Sr5In2P6(110) surface [Pbam] (half a plane of Sr termination above In and, on the other side, half a plane of Sr termination above P) was studied in r2SCAN+rVV10, where its γ_avg equals 0.81 J m⁻², its occupied surface-state energy relative to the VBM equals 0.15 eV and its mean tensile surface stress averaged over in-plane directions equals 0.5 N/m.

Within r2SCAN meta-GGA, UCr6P4(10-10) surface [P-6m2] (Cr termination above 2 Cr and, on the other side, 2 P termination above Cr) is found to have a γ_avg of 1.59 J m⁻² and a mean tensile surface stress averaged over in-plane directions of -2.0 N/m.

Within r2SCAN+rVV10, ZnSnSbAs(0001) surface [R3m] (Zn termination above As and, on the other side, Sb termination above Sn) is found to have a γ_avg of 0.36 J m⁻² and a mean tensile surface stress averaged over in-plane directions of 0.5 N/m.

Within r2SCAN meta-GGA, Fe7Zn(101) surface [I4/mmm] (Zn termination above Fe and, on the other side, Fe termination above Fe, Fe, Fe, Fe, Fe and Fe) is found to have a γ_avg of 2.42 J m⁻² and a mean tensile surface stress averaged over in-plane directions of 1.8 N/m.

BaSr15(100) surface [P4/mmm] (8 Sr termination above BaSr7 and, on the other side, BaSr7 termination above 8 Sr) was studied in r2SCAN meta-GGA, where its γ_avg equals 0.36 J m⁻² and its mean tensile surface stress averaged over in-plane directions equals 0.2 N/m.

Bi3PtO7(001) surface [C222_1] (Bi2O3 termination above 2 O and, on the other side, 2 O termination above BiPt) was studied in r2SCAN meta-GGA, where its γ_avg equals 0.65 J m⁻² and its mean tensile surface stress averaged over in-plane directions equals 1.0 N/m.

antiperovskite Ti3InC(110) surface [Pm-3m] (TiInC termination above 2 Ti and, on the other side, 2 Ti termination above TiInC) was studied in r2SCAN meta-GGA, where its γ_avg equals 2.57 J m⁻² and its mean tensile surface stress averaged over in-plane directions equals 1.9 N/m.

Within r2SCAN meta-GGA, CrFe3Al2(010) surface [Cmmm] (Fe2Al2 termination above CrFe2Al and, on the other side, CrFe2Al termination above CrFe2Al) is found to have a γ_avg of 1.98 J m⁻² and a mean tensile surface stress averaged over in-plane directions of 1.2 N/m.

The (11-21) surface of Sc3Ru3As2P [P-62m] (ending in RuP over Sc and, on the other side, ending in 2 As over 2 Sc) was studied in r2SCAN meta-GGA, where its γ_avg equals 1.51 J m⁻² and its mean tensile surface stress averaged over in-plane directions equals 1.2 N/m.

Within r2SCAN meta-GGA, FeNiRh4Al2(101) surface [P4/mmm] (half a plane of Rh termination above FeNi and, on the other side, half a plane of Rh termination above 2 Al) is found to have a γ_avg of 2.63 J m⁻² and a mean tensile surface stress averaged over in-plane directions of 2.4 N/m.

Within r2SCAN meta-GGA, the (101) surface of CuGe2As3 [Imm2] (ending in CuGe2 over 2 As and, on the other side, ending in As over 2 As) is found to have a γ_avg of 0.64 J m⁻² and a mean tensile surface stress averaged over in-plane directions of 0.9 N/m.

Mn3InC(100) surface [Pm-3m] (Mn2C termination above MnIn and, on the other side, MnIn termination above Mn2C) was studied in r2SCAN meta-GGA, where its γ_avg equals 1.39 J m⁻² and its mean tensile surface stress averaged over in-plane directions equals 2.3 N/m.